CeCo₂Si₂ in I4/mmm (no spin) was studied in DFT (r2SCAN), where its D_calc equals 6.98 g cm⁻³, its E_coh equals 5.23 eV atom⁻¹ and its electronic density of states at the Fermi level N(E_F) equals 0.956 per eV per atom.

Within r²SCAN+U, DyFeO₃ orthoferrite is found to have a D_calc of 7.87 g cm⁻³ and a decomposition energy (negative if stable) of -19 meV/atom. Measurements on DyFeO3 (Pnma) find a density of 7.82 g/cm³ (perovskite, from unit-cell volume).

Within DFT (PBEsol), Cs₂Rh₂PtGe₃ in Cmcm is found to have a D_calc of 7.27 g cm⁻³, a decomposition energy (negative if stable) of 82 meV/atom and an electronic density of states at the Fermi level N(E_F) of 0.25 per eV per atom.

Within DFT (r2SCAN), Ba2(O2)3 in C2/m is found to have a D_calc of 4.73 g cm⁻³, a decomposition energy (negative if stable) of 98 meV/atom, an E_coh of 4.11 eV atom⁻¹ and an electronic density of states at the Fermi level N(E_F) of 0.10 per eV per atom.

Within DFT (r2SCAN), Fe₃Al₂Si₄ in Cmcm is found to have a D_calc of 5.06 g cm⁻³, a decomposition energy (negative if stable) of 26 meV/atom, an E_coh of 4.68 eV atom⁻¹ and an electronic density of states at the Fermi level N(E_F) of 0.17 per eV per atom.

Within r²SCAN+rVV10, Cs₄Sn₂Te₇ in C2 is found to have a D_calc of 4.59 g cm⁻³, a decomposition energy (negative if stable) of 27 meV/atom and an E_coh of 2.92 eV atom⁻¹. As measured, Cs4Sn2Te7 (monoclinic) has a density of 4.62 g/cm³ (directly measured).

Within DFT (r2SCAN), WNi₅Cu₃ in Pmmn is found to have a D_calc of 10.93 g cm⁻³, a decomposition energy (negative if stable) of 30 meV/atom, an E_coh of 4.77 eV atom⁻¹ and an electronic density of states at the Fermi level N(E_F) of 0.49 per eV per atom.

Within DFT (r2SCAN), CoGa₅(BO₃)₆ in P321 is found to have a D_calc of 4.99 g cm⁻³, a decomposition energy (negative if stable) of 10 meV/atom and an E_coh of 5.84 eV atom⁻¹.